Computed values

[DFT (LDA)] 2H-AlP (remark: doubtful: it includes the strain energy of another functional's geometry): formation energy = -0.61 eV/atom [experimental value: AlP (sphalerite, F-43m): formation enthalpy = -166.6 kJ/mol]
[DFT-PBEsol] Cs2CdNiF6 (#225), neutral fluorine interstitial, 30-atom cell, from the pure elements (remark: not the ground state): formation energy E_f = 0.45 eV
[DFT-HSE06] La2YSc (#160): D(E) averaged from about 0.2 eV below to about 0.2 eV above E_F = 1.241 states/eV per atom, mean Fermi speed = 2.579 10⁵ m/s
[r²SCAN+rVV10] In4Ga2Te3Se3 (#8), two-dimensional crystal, 2 layers (remark: doubtful): ionization potential (IP) = 5.24 eV
[vdW-DF] MgPd2Cu, (110)-oriented film, about 11 Å thick, with Al for the outermost Cu: WF = 4.06 eV
[DFT-HSE06] FeTa2O6 (010) surface (#12), 3.8 Å film: ionization potential (IP) = 5.72 eV
[MS-B86bl] AgInSn2 (110) surface (#123), 4.7 Å film (remark: doubtful: it includes the strain energy of another functional's geometry): surface formation energy = 0.45 J m-2
[r²SCAN+rVV10] MgCu2Zn4 (#139): D(E) averaged from about 0.4 eV below to about 0.4 eV above E_F = 0.281 states/eV per atom
[vdW-DF3-opt2] LaNi3Zn2 (110) surface (#63), 6.1 Å film: D(E) averaged from about 0.2 eV below to about 0.2 eV above E_F = 0.690 states/eV per atom
[BEEF-vdW] Mg4LaIr2 (P42/mnm), (100) surface, 12.6 Å film (remark: doubtful: it includes the strain energy of another functional's geometry): surface formation energy = 1.29 J m-2
[HISS] RuPS (P21/c), (001) surface, 5.4 Å film: E_vac − E_CBM = 4.93 eV
[PBEsol+SOC] orthorhombic SrSnO3 (Pnma), Ag substituting for Sr, 1 in 8: total spin magnetic moment of the cell = 0.980 μB, highest spin magnetic moment among all atomic sites = 0.328 μB, largest absolute orbital contribution to an atom's magnetic moment = 0.042 μB